When N on O's site next to interstitial H in monoclinic HfO2 (P21/c) (on the O site with 4 Hf neighbours at a mean 2.20 Å, net spin 1 μB at charge -1 and 0 μB at charge -2, in a metastable form at charge -1) is calculated with HISS (remark: one charge is never the lowest (negative U); the pair isn't bound at some charges; one vibration describes it poorly; the host also self-traps holes; such barriers missed their lab check, and real ones can be far lower), the Marcus capture barrier (hole capture at charge -2) is 0.25 eV.